Simulation summary

Ta self-diffusion in bulk bcc Ta by RPBE (remark: the same calculation in r2SCAN missed its lab check) => vacancy formation energy of Ta 2.85 eV, energy of formation of a Ta self-interstitial 4.86 eV